Calculated properties

We ran optB88-vdW on rev-vdW-DF2 geometries on an ordered monolayer of the carboxylic acid C12H24O3 (R-COOH → RCOO* + H*, R = 11-hydroxyundecyl, H* on a surface anion) on pristine anatase TiO2(101) (molecular coverage 5.17 nm⁻², 2 per periodic cell) (remark: this kind of calculation missed its lab check; such changes were mostly too negative) and found that its change in work function on coating (the step in the vacuum level, with no band bending) is -0.09 eV. We ran BEEF-vdW on rev-vdW-DF2 geometries on an ordered monolayer of the sulfonic acid C18H38O3S (R-SO3H → RSO3* + H*, R = octadecyl, H* on a surface anion) on bare tetragonal SrTiO3(001), SrO-ended (2.2 molecules per nm², 2 per cell) (remark: this kind of calculation missed its lab check; such changes were mostly too negative) and found that its change in work function on coating (the step in the vacuum level, with no band bending) is 1.69 eV.